LDA predicts that Mo2SSe3 in P3m1 has a me* of 0.52 m₀. optB88-vdW gives Zn4Se2TeS in Pm (1 + 1 superlattice) a me* of 0.10 m₀.